Computed values

## layer of adsorbed CHC on the Si-terminated IrSi(011) slab (axes labelled so that b < a < c), 1.57 nm² cell
r2SCAN+rVV10//rev-vdW-DF2 results
remark: not checked against measurements
integral formation energy per adsorbate at 0.6 nm⁻², CH4(g)/H2(g) references: 3.28 eV
integral formation energy per adsorbate at 2.5 nm⁻², CH4(g)/H2(g) references: 3.23 eV
integral formation energy per adsorbate at 10.2 nm⁻², CH4(g)/H2(g) references: 4.11 eV

## adlayer of atomic Mo on Mo/Si-terminated tetragonal MoSi2(110), 1.25 nm² cell
RPBE//rev-vdW-DF2 results
remark: not checked against measurements; at best metastable in rev-vdW-DF2
average formation energy per adsorbate at a coverage of 17.6 nm⁻², relative to bulk Mo: 0.74 eV

## NH on CoSi2(110) with mixed Co/Si termination, 1.21 nm² cell
RPBE//rev-vdW-DF2 results
remark: not checked against measurements
integral formation energy per adsorbate at 0.8 nm⁻², NH3(g)/H2(g) references: -0.26 eV
integral formation energy per adsorbate at 2.5 nm⁻², NH3(g)/H2(g) references: -0.28 eV
integral formation energy per adsorbate at 4.9 nm⁻², NH3(g)/H2(g) references: -0.25 eV

## atomic bromine overlayer on ZrSi2(021) (Si termination, c < a < b), 0.92 nm² cell
optB88-vdW//rev-vdW-DF2 results
remark: not checked against measurements
mean energy of formation per adsorbate from Br2(g) at 1.1 per nm²: -2.23 eV
mean energy of formation per adsorbate from Br2(g) at 2.2 per nm²: -2.21 eV
mean energy of formation per adsorbate from Br2(g) at 3.3 per nm²: -2.18 eV
mean energy of formation per adsorbate from Br2(g) at 4.4 per nm²: -2.05 eV
mean energy of formation per adsorbate from Br2(g) at 5.5 per nm²: -1.96 eV
mean energy of formation per adsorbate from Br2(g) at 6.6 per nm²: -1.90 eV

## BH on Ru(10-15), 1.35 nm² cell
optB88-vdW//rev-vdW-DF2 results
integral formation energy per adsorbate at 0.7 nm⁻², BH3(g)/H2(g) references: -2.02 eV
integral formation energy per adsorbate at 3.0 nm⁻², BH3(g)/H2(g) references: -2.01 eV
integral formation energy per adsorbate at 5.9 nm⁻², BH3(g)/H2(g) references: -1.95 eV
integral formation energy per adsorbate at 11.8 nm⁻², BH3(g)/H2(g) references: -1.79 eV
integral formation energy per adsorbate at 14.8 nm⁻², BH3(g)/H2(g) references: -1.74 eV
integral formation energy per adsorbate at 17.7 nm⁻², BH3(g)/H2(g) references: -1.67 eV

## Al(CH3) on Ir(211), 1.09 nm² cell
r2SCAN+rVV10//rev-vdW-DF2 results
remark: not checked against measurements
integral formation energy per adsorbate at 9.1 nm⁻², Al(s)/CH4(g)/H2(g) references: -1.84 eV
integral formation energy per adsorbate at 11.0 nm⁻², Al(s)/CH4(g)/H2(g) references: -1.54 eV

## CHC on Mo(321), 1.11 nm² cell
optB88-vdW//rev-vdW-DF2 results
remark: the surface itself rearranges; a forced packing, past saturation
integral formation energy per adsorbate at 12.6 nm⁻², CH4(g)/H2(g) references: 2.82 eV

## H adatom overlayer on Si-terminated TiSi2(111) (C54 phase), 1.36 nm² cell
RPBE//rev-vdW-DF2 results
remark: not checked against measurements; the surface itself rearranges
mean energy of formation per adsorbate from H2(g) at 13.2 per nm²: -0.07 eV
mean energy of formation per adsorbate from H2(g) at 13.9 per nm²: -0.07 eV
mean energy of formation per adsorbate from H2(g) at 17.6 per nm²: -0.04 eV
mean energy of formation per adsorbate from H2(g) at 22.0 per nm²: -0.03 eV
mean energy of formation per adsorbate from H2(g) at 23.5 per nm²: 0.00 eV

## layer of CH3C adsorbed on the silicon-terminated (210) face of TiSi (indexed with b < c < a), 0.97 nm² cell
RPBE//rev-vdW-DF2 results
remark: not checked against measurements
integral formation energy per adsorbate at 1.0 nm⁻², CH4(g)/H2(g) references: 2.46 eV
integral formation energy per adsorbate at 2.1 nm⁻², CH4(g)/H2(g) references: 2.47 eV
integral formation energy per adsorbate at 3.1 nm⁻², CH4(g)/H2(g) references: 2.47 eV
integral formation energy per adsorbate at 4.1 nm⁻², CH4(g)/H2(g) references: 2.47 eV
integral formation energy per adsorbate at 5.1 nm⁻², CH4(g)/H2(g) references: 2.60 eV
integral formation energy per adsorbate at 6.2 nm⁻², CH4(g)/H2(g) references: 2.72 eV

## an adlayer of atomic F on Al-terminated γ-TiAl(110), 1.37 nm² cell
RPBE//rev-vdW-DF2 results
remark: not checked against measurements; the surface itself rearranges; at best metastable in rev-vdW-DF2; lies above a mixture of thinner and denser layers in rev-vdW-DF2; may be far too high, as forms that rebuild the surface were set aside
mean energy of formation per adsorbate from F2(g) at 21.2 per nm²: -4.00 eV

## adlayer of acac on Ni/Si-terminated NiSi(010) (axes b < a < c), 1.73 nm² cell, acac: acetylacetonate
r2SCAN+rVV10//rev-vdW-DF2 results
remark: not checked against measurements; a forced packing, past saturation
E_f/adsorbate (mean) at 4.0 per nm², gas references CH4, H2O and H2: 4.43 eV
E_f/adsorbate (mean) at 4.6 per nm², gas references CH4, H2O and H2: 4.88 eV

## layer of C adatoms on the Al-terminated (110) surface of Al3Ta, 1.4 nm² cell
rev-vdW-DF2 results
remark: not checked against measurements; the surface itself rearranges
integral formation energy per adsorbate at 9.3 nm⁻², CH4(g)/H2(g) references: 2.03 eV
integral formation energy per adsorbate at 10.0 nm⁻², CH4(g)/H2(g) references: 2.02 eV

## NH2 on Ni(111), 0.85 nm² cell
RPBE//rev-vdW-DF2 results
remark: not checked against measurements
integral formation energy per adsorbate at 1.2 nm⁻², NH3(g)/H2(g) references: 0.13 eV
integral formation energy per adsorbate at 2.4 nm⁻², NH3(g)/H2(g) references: 0.15 eV
integral formation energy per adsorbate at 3.5 nm⁻², NH3(g)/H2(g) references: 0.18 eV
integral formation energy per adsorbate at 4.7 nm⁻², NH3(g)/H2(g) references: 0.21 eV
integral formation energy per adsorbate at 7.1 nm⁻², NH3(g)/H2(g) references: 0.30 eV
integral formation energy per adsorbate at 8.3 nm⁻², NH3(g)/H2(g) references: 0.33 eV

## CH on HfN(100) with mixed Hf/N termination, 1.03 nm² cell
optB88-vdW//rev-vdW-DF2 results
remark: not checked against measurements; the program warned about an electronic state
integral formation energy per adsorbate at 1.0 nm⁻², CH4(g)/H2(g) references: 2.08 eV
integral formation energy per adsorbate at 5.8 nm⁻², CH4(g)/H2(g) references: 1.94 eV
integral formation energy per adsorbate at 7.8 nm⁻², CH4(g)/H2(g) references: 1.91 eV
integral formation energy per adsorbate at 8.8 nm⁻², CH4(g)/H2(g) references: 1.98 eV
integral formation energy per adsorbate at 9.7 nm⁻², CH4(g)/H2(g) references: 2.10 eV

## Al(CH3) on Al3Sc(111) with mixed Al/Sc termination, 1.16 nm² cell
optB88-vdW//rev-vdW-DF2 results
remark: not checked against measurements
integral formation energy per adsorbate at 0.9 nm⁻², Al(s)/CH4(g)/H2(g) references: -0.04 eV
integral formation energy per adsorbate at 3.4 nm⁻², Al(s)/CH4(g)/H2(g) references: -0.04 eV
integral formation energy per adsorbate at 5.2 nm⁻², Al(s)/CH4(g)/H2(g) references: -0.02 eV
integral formation energy per adsorbate at 6.9 nm⁻², Al(s)/CH4(g)/H2(g) references: -0.01 eV
integral formation energy per adsorbate at 8.6 nm⁻², Al(s)/CH4(g)/H2(g) references: 0.13 eV
integral formation energy per adsorbate at 10.3 nm⁻², Al(s)/CH4(g)/H2(g) references: 0.28 eV

## SiH on Rh(111), 1.01 nm² cell
r2SCAN+rVV10//rev-vdW-DF2 results
remark: the slab's lower magnetic state isn't used
integral formation energy per adsorbate at 15.9 nm⁻², SiH4(g)/H2(g) references: -1.05 eV

## an adlayer of atomic Cl on Si-terminated TaSi2(10-12), 1.53 nm² cell
rev-vdW-DF2 results
remark: not checked against measurements; the surface itself rearranges
mean energy of formation per adsorbate from Cl2(g) at 7.9 per nm²: -1.99 eV
mean energy of formation per adsorbate from Cl2(g) at 11.1 per nm²: -1.77 eV

## CN on CoAl(110) with mixed Al/Co termination, 0.91 nm² cell
optB88-vdW//rev-vdW-DF2 results
remark: not checked against measurements; at best metastable in rev-vdW-DF2
E_f/adsorbate (mean) at 8.8 per nm², gas references CH4, NH3 and H2: 2.19 eV

## an adlayer of CH3O on Al-terminated RuAl(100), 1.07 nm² cell
r2SCAN+rVV10//rev-vdW-DF2 results
remark: not checked against measurements; the surface itself rearranges; at best metastable in rev-vdW-DF2; a forced packing, past saturation; may be far too high, as forms that rebuild the surface were set aside
E_f/adsorbate (mean) at 14.0 per nm², gas references CH4, H2O and H2: 0.94 eV
E_f/adsorbate (mean) at 14.9 per nm², gas references CH4, H2O and H2: 1.17 eV

## OH adlayer on the Sc/Si-terminated ScSi(010) surface (c < a < b), 1.16 nm² cell
r2SCAN+rVV10//rev-vdW-DF2 results
remark: not checked against measurements
integral formation energy per adsorbate at 0.9 nm⁻², H2O(g)/H2(g) references: -1.89 eV
integral formation energy per adsorbate at 3.4 nm⁻², H2O(g)/H2(g) references: -1.95 eV

## adlayer of CoCp on Co/Si-terminated CoSi(100), 1.56 nm² cell
optB88-vdW//rev-vdW-DF2 results
remark: not checked against measurements
integral formation energy per adsorbate at 0.6 nm⁻², Co(s)/CH4(g)/H2(g) references: 4.28 eV
integral formation energy per adsorbate at 1.9 nm⁻², Co(s)/CH4(g)/H2(g) references: 4.29 eV
integral formation energy per adsorbate at 2.6 nm⁻², Co(s)/CH4(g)/H2(g) references: 4.30 eV
integral formation energy per adsorbate at 3.2 nm⁻², Co(s)/CH4(g)/H2(g) references: 4.68 eV
integral formation energy per adsorbate at 3.8 nm⁻², Co(s)/CH4(g)/H2(g) references: 4.95 eV

## layer of Ti adatoms on the Al-terminated (110) surface of Al3Ti, 1.4 nm² cell
optB88-vdW//rev-vdW-DF2 results
remark: not checked against measurements; lies above a mixture of thinner and denser layers in rev-vdW-DF2; the program warned about an electronic state
average formation energy per adsorbate at a coverage of 2.9 nm⁻², relative to bulk Ti: 0.51 eV
average formation energy per adsorbate at a coverage of 4.3 nm⁻², relative to bulk Ti: 0.54 eV
average formation energy per adsorbate at a coverage of 11.4 nm⁻², relative to bulk Ti: 0.35 eV
average formation energy per adsorbate at a coverage of 12.9 nm⁻², relative to bulk Ti: 0.33 eV
average formation energy per adsorbate at a coverage of 15.7 nm⁻², relative to bulk Ti: 0.30 eV

## an adlayer of atomic H on Si/Ti-terminated Ti5Si3(0001), 1.44 nm² cell
RPBE//rev-vdW-DF2 results
remark: not checked against measurements; its magnetic state may differ from rev-vdW-DF2's
mean energy of formation per adsorbate from H2(g) at 2.1 per nm²: -1.17 eV
mean energy of formation per adsorbate from H2(g) at 4.2 per nm²: -0.75 eV
mean energy of formation per adsorbate from H2(g) at 14.6 per nm²: -0.29 eV
mean energy of formation per adsorbate from H2(g) at 23.6 per nm²: -0.06 eV

## adlayer of atomic P on Ni-terminated δ-Ni2Si(100) (axes b < a < c), 1.05 nm² cell
optB88-vdW//rev-vdW-DF2 results
remark: not checked against measurements
integral formation energy per adsorbate at 15.3 nm⁻², PH3(g)/H2(g) references: -0.50 eV

## adlayer of SiH on the Si-terminated (111) surface of NiSi2, 1.15 nm² cell
r2SCAN+rVV10//rev-vdW-DF2 results
remark: not checked against measurements; the surface itself rearranges
integral formation energy per adsorbate at 7.8 nm⁻², SiH4(g)/H2(g) references: -0.40 eV

## Al/Ni-terminated NiAl(110) bearing a Cp adlayer, 0.94 nm² cell
optB88-vdW//rev-vdW-DF2 results
remark: not checked against measurements
integral formation energy per adsorbate at 1.1 nm⁻², CH4(g)/H2(g) references: 5.47 eV
integral formation energy per adsorbate at 2.1 nm⁻², CH4(g)/H2(g) references: 5.53 eV
integral formation energy per adsorbate at 3.2 nm⁻², CH4(g)/H2(g) references: 5.59 eV
integral formation energy per adsorbate at 4.3 nm⁻², CH4(g)/H2(g) references: 5.71 eV
integral formation energy per adsorbate at 5.3 nm⁻², CH4(g)/H2(g) references: 6.27 eV

## adlayer of SiF on the Si-terminated (10-12) surface of NbSi2, 1.53 nm² cell
r2SCAN+rVV10//rev-vdW-DF2 results
remark: not checked against measurements; the surface itself rearranges; at best metastable in rev-vdW-DF2
E_f/adsorbate (mean) at 11.7 per nm², gas references HF, SiH4 and H2: -1.31 eV
E_f/adsorbate (mean) at 13.0 per nm², gas references HF, SiH4 and H2: -1.23 eV

## OH adlayer on the Al-terminated θ-CuAl2(001) surface, 1.46 nm² cell
RPBE//rev-vdW-DF2 results
remark: not checked against measurements
integral formation energy per adsorbate at 0.7 nm⁻², H2O(g)/H2(g) references: -1.12 eV

## NH on Cu(111), 0.9 nm² cell
RPBE//rev-vdW-DF2 results
integral formation energy per adsorbate at 1.1 nm⁻², NH3(g)/H2(g) references: 1.18 eV
integral formation energy per adsorbate at 4.4 nm⁻², NH3(g)/H2(g) references: 1.18 eV

## Al/Rh-terminated RhAl(110) with additional Al adatoms on top, 1.01 nm² cell
RPBE//rev-vdW-DF2 results
remark: not checked against measurements
average formation energy per adsorbate at a coverage of 1.0 nm⁻², relative to bulk Al: -0.37 eV
average formation energy per adsorbate at a coverage of 4.0 nm⁻², relative to bulk Al: -0.30 eV
average formation energy per adsorbate at a coverage of 11.9 nm⁻², relative to bulk Al: -0.32 eV
average formation energy per adsorbate at a coverage of 13.8 nm⁻², relative to bulk Al: -0.30 eV
average formation energy per adsorbate at a coverage of 15.8 nm⁻², relative to bulk Al: -0.28 eV

## OH on Pt(111), 1.29 nm² cell
RPBE//rev-vdW-DF2 results
integral formation energy per adsorbate at 0.8 nm⁻², H2O(g)/H2(g) references: 1.13 eV
integral formation energy per adsorbate at 2.3 nm⁻², H2O(g)/H2(g) references: 0.92 eV
integral formation energy per adsorbate at 9.3 nm⁻², H2O(g)/H2(g) references: 0.92 eV
integral formation energy per adsorbate at 11.7 nm⁻², H2O(g)/H2(g) references: 0.97 eV
integral formation energy per adsorbate at 14.8 nm⁻², H2O(g)/H2(g) references: 1.02 eV
integral formation energy per adsorbate at 16.3 nm⁻², H2O(g)/H2(g) references: 1.23 eV

## Al adatom layer on the (110) face of tungsten, 1.14 nm² cell
RPBE//rev-vdW-DF2 results
remark: not checked against measurements
average formation energy per adsorbate at a coverage of 0.9 nm⁻², relative to bulk Al: -0.45 eV
average formation energy per adsorbate at a coverage of 8.8 nm⁻², relative to bulk Al: -0.85 eV
average formation energy per adsorbate at a coverage of 10.5 nm⁻², relative to bulk Al: -0.87 eV
average formation energy per adsorbate at a coverage of 12.3 nm⁻², relative to bulk Al: -0.82 eV
average formation energy per adsorbate at a coverage of 14.1 nm⁻², relative to bulk Al: -0.78 eV